According to NEVPT2, β-MgMoO4 (space group C2/m) has an energy of Ni²⁺'s ³T2 band of 0.964 eV, an energy of Ni²⁺'s ³T1(F) band of 1.64 eV and an energy of Ni²⁺'s ³T1(P) band of 3.27 eV.